Calculated properties

According to rev-vdW-DF2//r2SCAN+rVV10, the removal of one surface atom as GaCl3(g) on GaN(10$\bar{1}$0):OH,H (one OH per top Ga, one H per top N) with 6.1 OH nm⁻² → Cl (surface unit cell of 0.99 nm²) (remark: not checked against measurements; an upper bound) has a removal energy (at the easiest site found, with any ligands taken from the surface) of 5.61 eV.
According to RPBE//r2SCAN+rVV10, the removal of one surface atom as AuF(g) on F-covered Au(111) at a coverage of 1.1 F atoms/nm², starting from the clean surface (surface unit cell of 0.87 nm²) (remark: not checked against measurements; an upper bound) has a removal energy (at the easiest site found, with any ligands taken from the surface) of 2.34 eV.
At the HSE06//r2SCAN+rVV10 level, the removal of one surface atom as SiI4(g) on initially bare Si(111), with adatoms and rest atoms (2×2), after adsorbing 7.8 I per nm² (1.53 nm² cell) (remark: not checked against measurements; a rebuilt layer, which a real surface needn't reach; an upper bound) shows a removal energy (at the easiest site found, with any ligands taken from the surface) of 1.81 eV.
According to rev-vdW-DF2//r2SCAN+rVV10, the removal of one surface atom as Pd(g) on clean Pd(100) surface (surface unit cell of 1.21 nm²) (remark: not checked against measurements; an upper bound; its electronic state is in doubt; r2SCAN+rVV10's magnetism here may be an artefact) has a removal energy (at the easiest site found, with any ligands taken from the surface) of 4.66 eV.